{"compound": "InGaZnO4 in a low-density amorphous state at 4.75 g/cm³", "system": "O atom (neighbours Zn at 2.08 Å (which has 4 O), In at 2.08 Å (5 O), In at 2.12 Å (4 O), Ga at 2.12 Å (5 O)), quenched sample no. 6, free of defects, convolved with a 1 eV broadening function, energies calibrated on the observed peak of ZnO", "method": "r²SCAN with half a core hole", "remark": "not checked against measurements; a learned potential made the glass", "X-ray absorption cross-section σ at O K-edge peak 1 of 3 [Mb]": 0.99, "X-ray absorption cross-section σ at the 2nd of 3 O K-edge peaks [Mb]": 0.92, "absolute height of the 3rd of 3 oxygen K-edge absorption peaks [Mb]": 0.43}
{"compound": "otherwise bare GaAs (110) face strained +3.0% parallel to the surface", "system": "reaction CH3* + H* → CH4(g) (recombinative desorption) at two bonded surface atoms (Ga-CH3 and As-H), 1.44 nm² supercell", "method": "transition-state theory on rev-vdW-DF2//r²SCAN+rVV10", "remark": "r2SCAN+rVV10 missed its lab check on barriers; a higher saddle may lie on the way", "lg(k/s⁻¹) at 400 °C": 2.1, "lg(k/s⁻¹) at 550 °C": 4.1, "lg(k/s⁻¹) at 700 °C": 5.5}
{"compound": "a single Ti adatom on Rh(111) under 3% of biaxial tension", "method": "transition-state theory on PBEsol", "remark": "not checked against measurements", "per-path rate constant for hopping in the lowest-barrier direction at 25 °C [s⁻¹]": 1.6e+07, "per-path rate constant for hopping in the lowest-barrier direction at 100 °C [s⁻¹]": 1.8e+08, "per-path rate constant for hopping in the lowest-barrier direction at 250 °C [s⁻¹]": 2.9e+09, "per-path rate constant for hopping in the lowest-barrier direction at 400 °C [s⁻¹]": 1.4e+10}
{"compound": "a single O adatom on Al(100)", "method": "DFT-PBEsol", "remark": "the same calculation in r2SCAN+rVV10 missed its lab check on barriers; the adatom is metastable, as it's lower once it enters or rearranges the surface; it may sink or react before it hops; the adatom is partly embedded, or the surface buckles under it", "E_d (hopping, easiest direction) [eV]": 0.347}
{"compound": "molybdenum mononitride (MoN)", "space_group": "Pnma", "system": "one P atom captured by the Mo monovacancy", "method": "r²SCAN+rVV10 on rescaled r²SCAN geometries", "remark": "not checked against measurements; the small cell strains the interstitial, raising its energy", "log10 of the vacancy-to-host-atom ratio at which half of the phosphorus is trapped at 100 °C": -28.9, "log10 of the vacancy-to-host-atom ratio at which half of the phosphorus is trapped at 400 °C": -16.1, "log10 of the vacancy-to-host-atom ratio at which half of the phosphorus is trapped at 800 °C": -10.1}
{"compound": "reaction ZrBr4* + Si* → ZrBr3* + SiBr* on Si-terminated ZrSi2(021) (axes c < a < b)", "method": "rev-vdW-DF2", "remark": "this method missed its lab check; the saddle has no imaginary mode on a rigid slab", "E_a relative to separately adsorbed reactants [eV]": 0.31}
{"compound": "4H-SiC", "space_group": "P63mc", "system": "Mg on Si's site next to S on C's site, in its lowest form at each charge", "method": "hybrid DFT (HSE06)", "remark": "not checked against measurements", "minimum eigenvalue of the elastic dipole tensor P(q = +1), electron chemical potential at the VBM (positive for a defect that expands the host) [eV]": 14.1, "intermediate principal value of the elastic dipole tensor (positive = expansive) for charge state +1, Fermi level at the VBM [eV]": 23.5, "largest principal elastic dipole component, q = +1, Fermi level referenced to and set at the VBM (positive sign for lattice dilation) [eV]": 29.3}
{"compound": "Hf0.5Zr0.5O2, tetragonal, S.G. P42/nmc, cation sites 3.12% Ga and 3.12% P", "system": "fully relaxed, single Hf15Zr15GaPO64 SQS", "method": "r²SCAN+rVV10", "effective coordination number of gallium": 4.7, "mean bond length of gallium atoms [Å]": 1.952, "effective coordination number of hafnium": 6.4, "mean bond length of hafnium atoms [Å]": 2.125, "effective coordination number of zirconium": 6.6, "mean bond length of zirconium atoms [Å]": 2.142}
{"compound": "non-crystalline HfO2 carrying 6.7 fluorine atoms per nm² of surface", "system": "Cl atom (bonded to Si; one of 3 alike) of intact adsorbed SiCl4, θ = 0.84 nm⁻²", "method": "r²SCAN on r²SCAN+rVV10 geometries", "remark": "one small patch, and a learned potential made the glass; the surface is metastable, as it has a lower form; at best metastable, as a reacted form is lower", "net Bader charge of the chlorine atom in the ground state [e]": -0.72, "Cl Bader charge (core-hole state, incl. hole charge) [e]": 0.05, "ΔN_Bader of the adsorbate (core-hole state minus ground state, overestimates charge transfer)": 0.07, "range (max − min) of Cl 2p3/2 shifts over like atoms in the initial-state approximation [eV]": 0.28}
{"compound": "Hf0.5Zr0.5O2 with the monoclinic P21/c structure and dual cation substitution by Mg (6.25%) and Ta (12.5%)", "system": "fully relaxed, single Hf13Zr13Ta4Mg2O64 SQS", "method": "hybrid DFT (HSE06)", "remark": "not checked against measurements", "calculated E_gap (counting any defect levels) [eV]": 5.15}
{"compound": "Cu-substituted ZnTe (F-43m, Zn-site dopant fraction 6.25%, dopant concentration 1.1×10²¹ cm⁻³)", "system": "without spin-orbit coupling, r2SCAN+rVV10 cell size and shape kept as before doping, periodically spaced neutral dopants", "method": "HSE06 on r²SCAN geometries", "remark": "not checked against measurements", "E_VBM − E_F of the pure host at equal hole concentration with a homogeneous compensating background charge [eV]": 0.260}
{"compound": "amorphous In-Ga-Zn-O (In:Ga:Zn = 3:1:1)", "system": "O atom (bonded to 1 In, 1 Ga and 2 Zn at 1.88 to 2.22 Å), melt-quench model no. 6, without defects", "method": "HSE06 on r²SCAN geometries", "remark": "such values missed their lab check; a learned potential made the glass", "nuclear quadrupole coupling constant C_Q of ¹⁷O [MHz]": 3.09}
{"compound": "cubic indium phosphide", "space_group": "F-43m", "system": "complex formed by a P monovacancy and a H interstitial, charge +2, C3v symmetry, atom: the defect's H, with 1 In as neighbours", "method": "DFT (r2SCAN)", "highest single-atom vibrational wavenumber with all other atoms frozen [cm-1]": 1349, "ν̃_E (intermediate-stiffness axis, all other atoms fixed) [cm-1]": 439, "Einstein wavenumber along the softest principal axis (all other atoms fixed) [cm-1]": 427}
{"compound": "a-InZnO (In:Zn = 1:1)", "system": "O vacancy holding one H (charge 0; as H on metal; the missing O was bonded to 2 In and 1 Zn; nearest metals Zn at 1.9 Å, In at 2.1 Å, In at 2.9 Å, In at 3.2 Å and In at 3.4 Å)", "method": "LAK on r²SCAN geometries", "remark": "not checked against measurements; a learned potential made the glass; it may ionize in a larger cell; this form is never the stable one in HSE06", "standard deviation of the full EPR spectrum due to In, Ga and H hyperfine splittings [mT]": 808.7, "standard deviation of the complete electron paramagnetic resonance line shape from hyperfine coupling to all indium, gallium and hydrogen nuclei but the single largest contributor [mT]": 16.8, "spin participation ratio (as a fraction of a cell of about 160 atoms)": 0.027}
{"compound": "α-cristobalite SiO2(101) with 4.9 single silanols per nm²", "system": "reaction O-H* + POCl3 → O-POCl2* + HCl (first ligand exchange), 1.63 nm² cell", "method": "transition-state theory on HSE06-D3(BJ)//r²SCAN+rVV10", "remark": "r2SCAN+rVV10 missed its lab check on barriers", "log10 of the pseudo-first-order rate constant (s⁻¹) for reaction of a free site with the gas at 1 Torr and 100 °C": -12.0, "log10 of the pseudo-first-order rate constant (s⁻¹) for reaction of a free site with the gas at 1 Torr and 200 °C": -9.5, "log10 of the pseudo-first-order rate constant (s⁻¹) for reaction of a free site with the gas at 1 Torr and 300 °C": -7.8, "log10 of the pseudo-first-order rate constant (s⁻¹) for reaction of a free site with the gas at 1 Torr and 400 °C": -6.6, "log10(k/s⁻¹) from the adsorbed state at 100 °C": -9.4, "log10(k/s⁻¹) from the adsorbed state at 200 °C": -5.0}
{"compound": "B on Si's site with added H near the SiO2/Si(001) interface, model 2", "system": "8.0 Å from interface 1 on the Si side", "method": "hybrid DFT (HSE06)", "remark": "one site in one model", "net spin magnetic moment in charge state 0 [Bohr magnetons]": 0.00}
{"compound": "gaseous P(NEtMe)2(OH)", "system": "name: bis(ethylmethylamino)(hydroxy)phosphine", "method": "ωB97M-V without VV10//ωB97X-D3(BJ)", "remark": "not checked against measurements", "mean static electronic polarizability ⟨α⟩ [Å3]": 18.2}
{"compound": "cluster of 6 Mg atoms on the bare ZrN(100) surface", "system": "energetically best mounded or standing shape", "method": "r²SCAN+rVV10", "remark": "the program warned about an electronic state", "r_min(Mg-Mg) within the cluster [Å]": 3.11, "d_min(N_surf) [Å]": 2.21, "cluster-projected net spin moment, Hirshfeld scheme [Bohr magnetons]": 0.4, "cluster–substrate binding energy excluding the relaxation of the detached cluster (positive = bound) [eV]": 7.45}
{"compound": "an N vacancy near the interface of Si3N4 on the polar faces of GaN", "system": "2.2 Å into the amorphous Si3N4 from interface 2, the N face, (000-1), of GaN against Si3N4, at a site bonded to 3 Si, Fermi level at the VBM of GaN, against N2 molecules", "method": "DFT (r2SCAN)", "remark": "one site in one model; not converged with the cell's size; not checked against measurements", "ΔE_f, charge state +1 [eV]": -0.46}
{"compound": "I adatom on the Ru(0001) surface with an initial CO areal density of 9.8 nm⁻²", "system": "supercell area of 1.02 nm²", "method": "rev-vdW-DF2", "remark": "this method missed its lab check on clean surfaces", "ΔE_ads (negative for stable adsorption) [eV]": -2.94, "shift in adsorption energy vs. the clean surface (positive if weaker) [eV]": 0.76}
{"compound": "NaCl-type ZnO with Co substituting 4.17% of the cations", "system": "fully relaxed, single Zn46Co2O48 SQS", "method": "DFT (r2SCAN)", "remark": "the same calculation in r2SCAN+rVV10 missed its lab check; a structure has almost no gap, so the k-mesh may be too coarse", "ΔE relative to wurtzite [meV per formula unit]": 199.4}
{"compound": "FeSi-type ruthenium monosilicide", "space_group": "P213", "system": "K interstitial", "method": "r²SCAN with HSE06 band edges", "remark": "an unsure finite-size correction; the carriers may be the host's own; a lower state may be missing; the guest may have taken a host atom's site; spin-orbit coupling matters here, and is left out; this method missed its lab check", "(+1/0) level relative to the valence band maximum [eV]": 0.41, "(+1/0) level's depth below the conduction band minimum [eV]": 0.33}
{"compound": "Rh interstitial in a-GeSe", "system": "defect charge 0, ensemble average over cells", "method": "DFT (r2SCAN)", "remark": "a learned potential made the glass; charge or spin leaves the guest in some cells", "Bader charge of rhodium (Rh) at the saddle point of the diffusion hop [e]": -0.22, "total spin moment at the transition state (TS) of the hop [Bohr magnetons]": 1, "minimum Rh–neighbour separation at the saddle point of the migration path [Å]": 2.41, "deformation energy of the glass at the diffusion transition state [eV]": 1.83}
{"compound": "zinc blende cadmium telluride", "system": "cadmium–tellurium divacancy, most favourable atomic arrangement for each defect charge", "method": "hybrid DFT (HSE06)", "remark": "not checked against measurements", "E_f(strained) − E_f(unstrained) for q = +2 at E_F = E_VBM, hydrostatic ΔV/V_0 = -1.5% [meV]": 97, "E_f(strained) − E_f(unstrained) for q = +2 at E_F = E_VBM, hydrostatic ΔV/V_0 = +1.5% [meV]": -120, "formation energy relative to the unstrained crystal at -2% biaxial strain in the (001) plane, most stable orientation, defect charge +2, Fermi energy at the valence band edge [meV]": 60, "formation energy relative to the unstrained crystal at +2% biaxial strain in the (001) plane, most stable orientation, defect charge +2, Fermi energy at the valence band edge [meV]": -5, "formation enthalpy change of the defect in charge state +2 with uniaxial loading along [110] to -1% strain, preferred orientation, Fermi energy at the valence-band edge [meV]": 59, "formation enthalpy change of the defect in charge state +2 with uniaxial loading along [110] to +1% strain, preferred orientation, Fermi energy at the valence-band edge [meV]": -4}
{"compound": "fluorinated bixbyite Y2O3(111) with 3.1 F/nm²", "system": "reaction Y* + F* + SiH4(g) → YH* + SiH3F(g) at a top Y atom (originally bonded to 3 O and 3 F), 1.94 nm² supercell", "method": "HSE06-D3(BJ)//r²SCAN+rVV10", "remark": "not checked against measurements", "energy change on ligand uptake [eV]": 1.25}
{"compound": "amorphous form of Ga2O3", "system": "O atom (neighbours Ga at 1.83 Å (which has 4 O), Ga at 1.89 Å (4 O), Ga at 1.98 Å (5 O); 2.41 Å from the defect) at interstitial H (charge -1; as H on metal; nearest metals Ga at 1.6 Å, Ga at 1.8 Å, Ga at 3.3 Å, Ga at 3.3 Å and Ga at 3.4 Å)", "method": "r²SCAN ΔSCF", "remark": "not checked against measurements; a learned potential made the glass; usually not the lowest form at this charge; without the cell's charged background, about 0.2 eV higher per unit of positive charge", "O 1s binding energy relative to the average for oxygen in the defect-free film [eV]": -0.35}
{"compound": "pristine Ag(111)", "system": "ordered monolayer of the phosphonic acid C6H6F9O3P (R-PO(OH)2 → RPO3H* + ½ H2, R = 1H,1H,2H,2H-perfluorohexyl)", "method": "BEEF-vdW on rev-vdW-DF2 geometries", "remark": "not checked against measurements; a small difference, which magnifies errors", "reaction energy ΔE_r per molecule inserted into the monolayer (from 2.32 to 2.78 molecules/nm², negative if downhill) [eV]": -1.4, "reaction energy ΔE_r per molecule inserted into the monolayer (from 2.78 to 3.47 molecules/nm², negative if downhill) [eV]": -1.0}
{"compound": "product complex of the gas-phase ligand exchange Ni(CH2CHCH2)Cp + SiH(CH3)3 → NiHCp + Si(CH2CHCH2)(CH3)3", "system": "multiplicity: singlet", "method": "ωB97X-D3(BJ)", "silicon–carbon distance for the bond that the reaction forms [Å]": 1.89, "Si-C Mayer bond order (bond formed by the reaction)": 1.03}
{"compound": "bare anatase TiO2(101)", "system": "band of the Mo-O stretch of O bonded to Mo and two Ti (mixed with the symmetric Mo-O stretch of O bonded to Mo and Ti; one mode per cell) at the reacting site after the step MoO2Cl* → MoO2* + Cl* (earlier: MoO2Cl2 dissociates at its bond to Cl), 1.2 nm² cell", "method": "r²SCAN+rVV10", "remark": "not checked against measurements; the product may have lower forms; less sure, as it couples to atoms that were held", "infrared band strength per cell for out-of-plane polarisation [km/mol]": 28}
{"compound": "alpha-AlF3", "space_group": "R-3c", "system": "Nb on Al's site", "method": "G₀W₀@r²SCAN + r²SCAN relaxation energies", "remark": "less sure for a partly filled d or f shell; an unsure finite-size correction; the host's gap may be too narrow; not converged with the cell's size; not checked against measurements", "(+2/+1) level relative to the valence band maximum [eV]": 5.35}
{"compound": "a-Si2N2O (NH2: 1.7 nm⁻², OH: 3.4 nm⁻², NH: 3.4 nm⁻²)", "system": "recoil ejection of Si(OH) from the surface, simulated at 0 K in a 1.18 nm² cell, one trajectory: Si(OH) (1 Si-O and 2 Si-N bonds to the surface, Si 2.26 Å below the highest atom) kicked as a whole along the outward normal with 21.47 eV", "method": "r²SCAN molecular dynamics", "remark": "a learned potential made the glass", "potential energy gain after 5.66 fs [eV]": 2.54, "potential energy gain after 11.49 fs [eV]": 6.01, "potential energy gain after 18.41 fs [eV]": 9.37, "potential energy gain after 27.08 fs [eV]": 11.60, "potential energy gain after 37.86 fs [eV]": 13.58, "potential energy gain after 51.86 fs [eV]": 14.80}
{"compound": "Ta4N5", "space_group": "I4/m", "system": "W interstitial", "method": "DFT (r2SCAN)", "remark": "not checked against measurements", "E_sol(W) vs. bulk W [eV]": 2.94}